First-principles data

Sn₄Te₃Se [Cmmm, orthorhombic]
functional: r2SCAN+rVV10
mean Sn Bader volume: 25.3 Å³
mean Te Bader volume: 37.0 Å³
mean Se Bader volume: 31.5 Å³

SrPdP2 [Cmcm]
functional: r2SCAN
mean Sr Bader volume: 17.9 Å³
mean Pd Bader volume: 18.3 Å³
mean P Bader volume: 21.2 Å³

Na₄Ag₂SbP [Amm2, orthorhombic]
functional: r2SCAN
mean Na Bader volume: 10.6 Å³
mean Ag Bader volume: 29.5 Å³
mean Sb Bader volume: 50.0 Å³
mean P Bader volume: 39.6 Å³

Zr6ZnAl [P4/mmm]
functional: r2SCAN
mean Zr Bader volume: 19.8 Å³
mean Zn Bader volume: 22.9 Å³
mean Al Bader volume: 24.3 Å³

CuMnTe₂ [P4̄m2, tetragonal]
functional: r2SCAN+rVV10
mean Cu Bader volume: 16.5 Å³
mean Mn Bader volume: 16.5 Å³
mean Te Bader volume: 38.0 Å³

Sc2MnPt3Si4 [P-4m2]
functional: r2SCAN
mean Sc Bader volume: 11.3 Å³
mean Mn Bader volume: 11.7 Å³
mean Pt Bader volume: 25.1 Å³
mean Si Bader volume: 12.7 Å³

Zr₂ON₂ [C2, monoclinic]
functional: r2SCAN
mean Zr Bader volume: 10.9 Å³
mean O Bader volume: 13.4 Å³
mean N Bader volume: 14.6 Å³

Rb₂USb₂Se₆ [C2/m, monoclinic]
functional: r2SCAN+rVV10
mean Rb Bader volume: 29.5 Å³
mean U Bader volume: 21.1 Å³
mean Sb Bader volume: 22.3 Å³
mean Se Bader volume: 37.1 Å³

kyanite-type Al₂GeO₅
functional: r2SCAN
mean Al Bader volume: 3.2 Å³
mean Ge Bader volume: 7.5 Å³
mean O Bader volume: 12.7 Å³

C₂₂H₂₄La₂O₁₆ [P1̄, triclinic]
functional: r2SCAN+rVV10
mean La Bader volume: 17.7 Å³
mean H Bader volume: 5.2 Å³
mean C Bader volume: 9.0 Å³
mean O Bader volume: 16.5 Å³

C10H6CoN6NaO8 [P-1]
functional: r2SCAN+rVV10
mean Na Bader volume: 8.5 Å³
mean Co Bader volume: 7.3 Å³
mean C Bader volume: 8.2 Å³
mean O Bader volume: 15.7 Å³
mean N Bader volume: 11.4 Å³
mean H Bader volume: 5.4 Å³

Ho2CoGe2 [C2/m]
functional: r2SCAN
mean Ho Bader volume: 17.0 Å³
mean Co Bader volume: 16.0 Å³
mean Ge Bader volume: 23.4 Å³

MgSO3 [Pnma]
functional: r2SCAN
mean Mg Bader volume: 5.1 Å³
mean S Bader volume: 11.6 Å³
mean O Bader volume: 15.7 Å³

Ta₂VRu [P4/mmm, tetragonal]
functional: r2SCAN
mean Ta Bader volume: 15.6 Å³
mean V Bader volume: 11.8 Å³
mean Ru Bader volume: 19.2 Å³

Sr₂NiIrIn₄ [Amm2, orthorhombic]
functional: r2SCAN
mean Sr Bader volume: 19.7 Å³
mean Ni Bader volume: 19.4 Å³
mean Ir Bader volume: 27.7 Å³
mean In Bader volume: 26.1 Å³

Ca₂BiSb₂ [P4/mbm, tetragonal]
functional: r2SCAN+rVV10
mean Ca Bader volume: 15.3 Å³
mean Bi Bader volume: 37.5 Å³
mean Sb Bader volume: 41.3 Å³

C₁₂H₁₀Cl₂N₄Zn [C2/c, monoclinic]
functional: r2SCAN+rVV10
mean Zn Bader volume: 12.3 Å³
mean C Bader volume: 10.3 Å³
mean N Bader volume: 13.2 Å³
mean H Bader volume: 5.7 Å³
mean Cl Bader volume: 36.2 Å³

GaCrV₃Se₈ [R3m, rhombohedral]
functional: r2SCAN
mean Ga Bader volume: 14.9 Å³
mean Cr Bader volume: 10.6 Å³
mean V Bader volume: 10.4 Å³
mean Se Bader volume: 27.6 Å³

Ti₂Ni₂IrPdAl₂ [P4̄m2, tetragonal]
functional: r2SCAN
mean Ti Bader volume: 9.2 Å³
mean Ni Bader volume: 15.1 Å³
mean Ir Bader volume: 25.5 Å³
mean Pd Bader volume: 21.8 Å³
mean Al Bader volume: 6.7 Å³

V₄AuGaC₂ [P6̄m2, hexagonal]
functional: r2SCAN
mean V Bader volume: 9.2 Å³
mean Au Bader volume: 20.6 Å³
mean Ga Bader volume: 18.0 Å³
mean C Bader volume: 10.5 Å³

Ca₅Si₂As₆ [Pbam, orthorhombic]
functional: r2SCAN
mean Ca Bader volume: 14.2 Å³
mean Si Bader volume: 15.6 Å³
mean As Bader volume: 34.5 Å³

Li₄B₉S₉ [P1̄, triclinic]
functional: r2SCAN
mean Li Bader volume: 4.1 Å³
mean B Bader volume: 5.6 Å³
mean S Bader volume: 34.0 Å³

Mg₂Rh₃In [Cmmm, orthorhombic]
functional: r2SCAN
mean Mg Bader volume: 5.2 Å³
mean Rh Bader volume: 22.2 Å³
mean In Bader volume: 15.1 Å³

VFe4Pt [F-43m]
functional: r2SCAN
mean V Bader volume: 10.7 Å³
mean Fe Bader volume: 11.5 Å³
mean Pt Bader volume: 20.2 Å³

Y₂MgSe₃ [I4/mmm, tetragonal]
functional: r2SCAN
mean Y Bader volume: 16.2 Å³
mean Mg Bader volume: 6.4 Å³
mean Se Bader volume: 33.0 Å³

Zr₂CuGeSi₃ [Cmcm, orthorhombic]
functional: r2SCAN
mean Zr Bader volume: 13.9 Å³
mean Cu Bader volume: 12.5 Å³
mean Ge Bader volume: 19.1 Å³
mean Si Bader volume: 18.2 Å³

Pt2PoSe3 [C2/m]
functional: r2SCAN+rVV10
mean Pt Bader volume: 18.8 Å³
mean Po Bader volume: 30.2 Å³
mean Se Bader volume: 27.0 Å³

Pa₂GeSbH₂ [P3̄m1, trigonal]
functional: r2SCAN
mean Pa Bader volume: 20.8 Å³
mean Ge Bader volume: 24.0 Å³
mean Sb Bader volume: 30.2 Å³
mean H Bader volume: 6.5 Å³

Y6Al2Sb [Immm]
functional: r2SCAN
mean Y Bader volume: 23.2 Å³
mean Al Bader volume: 34.5 Å³
mean Sb Bader volume: 45.8 Å³

BaZnGeO₄ [P6₃, hexagonal]
functional: r2SCAN
mean Ba Bader volume: 25.4 Å³
mean Zn Bader volume: 11.3 Å³
mean Ge Bader volume: 8.1 Å³
mean O Bader volume: 16.5 Å³

NbFeSn [F-43m]
functional: r2SCAN
mean Nb Bader volume: 16.7 Å³
mean Fe Bader volume: 15.5 Å³
mean Sn Bader volume: 22.8 Å³

Zr₂Cu₂Ga [P4/mbm, tetragonal]
functional: r2SCAN
mean Zr Bader volume: 15.1 Å³
mean Cu Bader volume: 17.1 Å³
mean Ga Bader volume: 19.9 Å³